Crystal; Symmetry; Case; Functional; Result
Ta3Nb2Rh; P4/mmm; -; GAM; DOS within ~0.2 eV of EF 0.862 states/eV per atom
AlGa3S4I4; Cm; -; HSE06+D3; atomic volume 30.4 Å^3/atom
HgZn4S3Se2; Imm2; (100) biaxial strain, ε = -2.4%; GGA-PBEsol; "strain energy 9.816 meV atom⁻¹; mean in-plane normal stress in the tension-positive convention -2.934 GPa"
SrBa2YTe4; P2/m; -; GGA-PBEsol; bulk modulus K 41 GPa